{"compound": "Co3Pt3C", "space_group": "Fd-3m", "method": "DFT (PBE)", "net moment [μB per atom]": 0.80}
{"compound": "NiBrI", "system": "isolated sheet", "method": "LAK", "net moment [μB per atom]": 0.67}
{"compound": "CsNiI3", "space_group": "P6_3/mmc", "method": "r2SCANh", "net moment [μB per atom]": 0.00}
{"compound": "K2Ni3ZrF12", "space_group": "R-3m", "method": "r2SCAN meta-GGA", "net moment [μB per atom]": 0.11}
{"compound": "MnGeO3", "space_group": "R3c", "method": "DFT (PBEsol)", "remark": "not the ground state", "net moment [μB per atom]": 1.00}
{"compound": "Mg2HgCo3O6", "space_group": "P3m1", "method": "DFT (PBE)", "net moment [μB per atom]": 0.52}
{"compound": "NiTi", "space_group": "I4/mmm", "method": "DFT (PBEsol)", "net moment [μB per atom]": 0.01}
{"compound": "β-MnO2", "space_group": "P4_2/mnm", "system": "biaxial ε∥ = -1%, (100) plane", "method": "DFT (PBE)", "net moment [μB per atom]": 0.00}
{"compound": "HfTiCr2N4", "space_group": "P2/m", "system": "using the HfTiV2N4 cell parameters", "method": "DFT (PBEsol)", "net moment [μB per atom]": 0.52}
{"compound": "LaYCr2O6", "space_group": "R3", "system": "ε_[0001] = +2%, uniaxial", "method": "r2SCAN+rVV10", "net moment [μB per atom]": 0.00}
{"compound": "Ce2Al2GeSi", "space_group": "Imm2", "system": "+1% uniaxial strain along [001]", "method": "DFT (PBE)", "net moment [μB per atom]": 0.31}
{"compound": "Ni3Au", "space_group": "Fm-3m", "method": "DFT-LDA", "net moment [μB per atom]": 0.33, "measured": "Ni0.75Au0.25 (alloy, Fm-3m): saturation moment per atom = 0.32 μB (quenched solid solution, from saturation magnetisation extrapolated to 0 K)"}
{"compound": "YFeS3", "space_group": "Pm-3m", "system": "using the LaFeS3 cell parameters", "method": "r2SCAN meta-GGA", "net moment [μB per atom]": 0.66}
{"compound": "Heusler Co2MnGa", "space_group": "Fm-3m", "system": "ε_[110] = -1.5%, uniaxial", "method": "DFT (PBE)", "net moment [μB per atom]": 1.03, "measured": "unstrained Co2MnGa (L21, Fm-3m): saturation moment per atom = 1.01 μB (spontaneous magnetisation at 4.2 or 5 K)"}
{"compound": "Ni2NBr", "space_group": "P-6m2", "method": "r2SCAN meta-GGA", "net moment [μB per atom]": 0.95}
{"compound": "RuNbO4", "space_group": "Cmmm", "system": "on the lattice of VNbO4", "method": "r2SCAN meta-GGA", "net moment [μB per atom]": 0.21}
{"compound": "MoCoSi", "space_group": "F-43m", "method": "DFT (PBE)", "net moment [μB per atom]": 0.06}
{"compound": "Ti2VS2Se4", "space_group": "P3m1", "system": "uniaxially strained by +1.5% along [1-100], zero transverse strain", "method": "DFT-LDA", "net moment [μB per atom]": 0.10}
{"compound": "CrGa4", "space_group": "C2/m", "system": "biaxial ε∥ = -2%, (001) plane", "method": "DFT-LDA", "net moment [μB per atom]": 0.00}
{"compound": "HoFe2Sn2", "space_group": "I4/mmm", "method": "r2SCAN meta-GGA", "net moment [μB per atom]": 1.85}
{"compound": "FeNbTe4", "space_group": "P2/m", "system": "at p = 3 GPa", "method": "DFT-LDA", "net moment [μB per atom]": 0.12}
{"compound": "BaSrMn2O6", "space_group": "Fm-3m", "method": "DFT (PBE)", "remark": "not the ground state", "net moment [μB per atom]": 0.60}
{"compound": "KCo2Cd6In3", "space_group": "P6/mmm", "method": "DFT (PBE)", "net moment [μB per atom]": 0.12}
{"compound": "Sr3Ru2SnO9", "space_group": "Cmmm", "method": "DFT (PBE)", "net moment [μB per atom]": 0.28}
{"compound": "MnFeNi6", "space_group": "P4/mmm", "system": "+1% biaxial strain in the (001) plane", "method": "SCAN", "net moment [μB per atom]": 1.36}
{"compound": "Mn2IrPd", "space_group": "C2/m", "system": "biaxial ε∥ = -1%, (001) plane", "method": "DFT (PBE)", "net moment [μB per atom]": 0.00}
{"compound": "HfMoSe4", "space_group": "P4/mmm", "method": "PBE+rVV10L", "net moment [μB per atom]": 0.33}
{"compound": "MnFeTi2O6", "space_group": "R3", "method": "RPBE", "remark": "not the ground state", "net moment [μB per atom]": 0.90}
{"compound": "Fe3Rh", "space_group": "R-3m", "method": "WC", "net moment [μB per atom]": 2.06, "measured": "Fe0.75Rh0.25 (alloy): saturation moment per atom = 2.39 μB (0 K)"}
{"compound": "FeRuCo6Si8", "space_group": "R3", "method": "DFT (PBEsol)", "net moment [μB per atom]": 0.10}
{"compound": "MnFe2Ni9", "space_group": "P4/mmm", "system": "(001) biaxial strain, ε∥ = +2.25%, ε⊥ = 0", "method": "RPBE", "net moment [μB per atom]": 1.25}
{"compound": "Li2MnCoAs2", "space_group": "P-4m2", "system": "biaxial ε∥ = -1.2%, (001) plane", "method": "revTPSS", "remark": "doubtful", "net moment [μB per atom]": 0.35}